First-principles data

Co3Ir [I4/mmm] / r²SCAN / reflectivity at 450 nm 59 % / reflectivity at 550 nm 63 % / reflectivity at 633 nm 63 % / reflectivity at 650 nm 64 %
Y6ZrS8 [Fm-3m] / r²SCAN / avg. Bader vol. (Y) 14.9 Å^3 / avg. Bader vol. (Zr) 14.9 Å^3 / avg. Bader vol. (S) 28.0 Å^3